First-principles data

At the HSE06 level, the (010) facet of MnP-type vanadium(II) sulfide (7.9 Å film) shows a work function Φ of 4.23 eV.
At the SOGGA level, a neutral S-on-Sb antisite defect (site 2 of 2) in a sheet of diantimony trisulfide (30-atom cell) (remark: doubtful) shows a work function Φ of 4.39 eV.
According to r2SCAN, the (001) facet of Y2Zr2N3 (C2/m) (11.1 Å film) has a work function Φ of 3.59 eV.
At the vdW-DF-cx level, the (10-10) facet of TiRhP (P-62m) (16.2 Å film) shows a work function Φ of 3.50 eV.